First-principles data

CaY2O4 (No. 63) by DFT (PBEsol) -> volume 13.8 Å^3/atom
LaPdGa (No. 12) by DFT (PBEsol) -> volume 21.2 Å^3/atom
Sn4PbGeSi2 (No. 8), +3% biaxial strain parallel to (001) by rev-vdW-DF2 -> volume 31.6 Å^3/atom
Sr2SbCl (No. 166) by AM05 -> volume 33.8 Å^3/atom